Calculated properties

We ran DFT (PBEsol) on Ta incorporated on the Ba sublattice (Ta_Ba) in BaNiO₃ in #186 (1 of 6 replaced) and found that its average bond length at the dopant site (18 nearest neighbors) is 3.007 Å and its ΔV_atom/V_atom is 8.194 %.